We ran OFR2 on MoWTe4 in Pmn21 (remark: doubtful: it includes the strain energy of another functional's geometry) and found that its energy of mixing from MoTe2 and WTe2 in the P21/m structure is -0.332 meV/atom.